Simulation summary

According to PBEsol, CrZnAl2 (I-4m2, #119) (same cell size and shape as WZnAl2) has a lowest zone-center optical phonon frequency (negative if imaginary) of 160.7 cm-1.
At the PBEsol level, Hf2RhCu3 (P4mm, #99) (P = 16 GPa) shows a lowest zone-center optical phonon frequency (negative if imaginary) of 89.11 cm-1.
According to rVV10, MgTe (R-3m) (-1% uniaxial strain along [11-20]) has a lowest zone-center optical phonon frequency (negative if imaginary) of 58.83 cm-1.
At the rVV10 level, ordered MoS1.75Se0.25 (Cm, #8) shows a lowest zone-center optical phonon frequency (negative if imaginary) of 28.34 cm-1.
At the PBEsol level, CsPtH2 (Cmcm, #63) (same cell size and shape as FrPtH2) shows a lowest zone-center optical phonon frequency (negative if imaginary) of 12.47 cm-1.
At the PBEsol level, In2GaAs3 (Cmc21, #36) shows a lowest zone-center optical phonon frequency (negative if imaginary) of 37.95 cm-1, a directionally averaged lattice thermal conductivity κL at 300 K of 11.47 W/(m K) and a direction-averaged lattice contribution to the thermal conductivity at 300 K with every element isotopically pure of 11.50 W/(m K).
According to rVV10, SnTe (Pnma) (-1% biaxial strain in the (100) plane) has a lowest zone-center optical phonon frequency (negative if imaginary) of 13.46 cm-1.
At the r2SCAN level, B2NP (R3m, #160) shows a lowest zone-center optical phonon frequency (negative if imaginary) of 307.5 cm-1.
At the PBEsol level, RbTlI2O6 (Pm, #6) (same cell size and shape as KRbI2O6) shows a lowest zone-center optical phonon frequency (negative if imaginary) of 24.89 cm-1.
At the r2SCAN level, InGa2Al3As6 (P3m1, #156) ((0001) plane strained biaxially by +4.5%, remaining dimensions unchanged) shows a lowest zone-center optical phonon frequency (negative if imaginary) of 36.98 cm-1.
According to PET-OMAD-S (machine-learned potential), MgZr3N (Pmmm, #47) (uniaxial strain ∥ [100]: -3.6%, transverse dimensions constant) has a lowest zone-center optical phonon frequency (negative if imaginary) of 138.5 cm-1.
According to r2SCAN, B2 CoFe (Pm-3m) (-2.4% biaxial strain in the (110) plane) has a lowest zone-center optical phonon frequency (negative if imaginary) of 276.9 cm-1.